Simulation summary

Within TASK, interstitial O near the interface of monoclinic HfO2(001) on amorphous SiO2 (0.1 Å into the monoclinic HfO2 from interface 1, bonded to 1 O at charge +2, bonded to 2 Si at charge -2) (remark: one site in one model; includes a wider rearrangement of the stack; not converged with the cell's size; its depth differs with its charge; the same calculation in HSE06 missed its lab check) is found to have a transition level above valence band of monoclinic HfO2 (-1/-2) of 1.92 eV.